When CaC2-type BaO2 (-1.5% uniaxial strain along [110]) is calculated with DFT (r2SCAN), the hole conductivity effective mass (directional harmonic mean) is 2.882 m₀, the ΔE vs. the undeformed cell is 1.669 meV per atom and the stress along the uniaxial loading direction (positive for tension) is -2.203 GPa.
When La2S2Te (I4/mmm) is calculated with DFT (PBE), the hole conductivity effective mass (directional harmonic mean) is 0.358 m₀.
When Sc2InGaO6 (R-3) (R-3 order with 100% unlike pairs) is calculated with DFT (PBEsol) (remark: doubtful), the hole conductivity effective mass (directional harmonic mean) is 1.753 m₀.
When NaLiS2 (P3m1) (+1% biaxial strain in the (0001) plane) is calculated with DFT (PBEsol) (remark: doubtful: the differences between the cells may be largely numerical noise or rounding), the hole conductivity effective mass (directional harmonic mean) is 1.309 m₀.
We ran PBEsol+D3 on ilmenite CdSnO3 (-1.5% biaxial strain in the (0001) plane) (remark: doubtful) and found that its hole conductivity effective mass (directional harmonic mean) is 2.184 m₀.
When ZrCl4 (P2/c) (-1.5% uniaxial strain along [010]) is calculated with PBE+D3(BJ) (remark: doubtful), the hole conductivity effective mass (directional harmonic mean) is 1.798 m₀.
When InAl2Sb3 (P1) (+4.5% uniaxial strain along [001], other dimensions held) is calculated with DFT (r2SCAN), the hole conductivity effective mass (directional harmonic mean) is 0.124 m₀, the ΔE vs. the undeformed cell is 17.98 meV per atom and the stress along the uniaxial loading direction (positive for tension) is 3.923 GPa.
When rutile HfO2 (-0.8% biaxial strain in the (001) plane) is calculated with DFT (PBEsol), the hole conductivity effective mass (directional harmonic mean) is 1.892 m₀, the ΔE vs. the undeformed cell is 2.082 meV per atom and the mean biaxial stress (tension positive) is -3.127 GPa.
When an isolated sheet of BiCl3 is calculated with DFT-LDA (remark: doubtful), the hole conductivity effective mass (directional harmonic mean) is 3.144 m₀.
We ran PBE+D3(BJ) on W3MoSe8 (Imm2) (+1% biaxial strain in the (001) plane) and found that its hole conductivity effective mass (directional harmonic mean) is 0.890 m₀, its ΔE vs. the undeformed cell is 1.505 meV per atom and its mean biaxial stress (tension positive) is 1.288 GPa.
When corundum-type Ga2O3 (+1.5% biaxial strain in the (0001) plane) is calculated with DFT-LDA, the hole conductivity effective mass (directional harmonic mean) is 1.466 m₀.
We ran DFT (PBE) on Sr2ZrSnO6 (I4/m) (remark: doubtful) and found that its hole conductivity effective mass (directional harmonic mean) is 2.303 m₀.
When In2GaAlS6 (Cm) is calculated with DFT (PBEsol), the hole conductivity effective mass (directional harmonic mean) is 0.914 m₀.
We ran PBE+D3(BJ) on Mo4SSeTe6 (Pm) (-1% uniaxial strain along [010]) and found that its hole conductivity effective mass (directional harmonic mean) is 1.483 m₀, its ΔE vs. the undeformed cell is 1.099 meV per atom and its stress along the uniaxial loading direction (positive for tension) is -1.485 GPa.
We ran PBE+D3(BJ) on SnSi4C5 (P3m1) (+3% uniaxial strain along [11-20]) and found that its hole conductivity effective mass (directional harmonic mean) is 0.610 m₀, its ΔE vs. the undeformed cell is 12.10 meV per atom and its stress along the uniaxial loading direction (positive for tension) is 11.10 GPa.
We ran DFT (r2SCAN) on CdHg5Se6 (P1) and found that its hole conductivity effective mass (directional harmonic mean) is 1.319 m₀.